Calculations on a neutral vacancy on the O sublattice in Pr3GaO6 in Cmc21, orthorhombic (O-rich) with r2SCAN+rVV10 yield a formation energy E_f of 5.13 eV.
With r2SCAN, we obtain for La6P2Se3S in C2/m, monoclinic a modulus of rigidity of 42 GPa and an E-modulus of 106 GPa.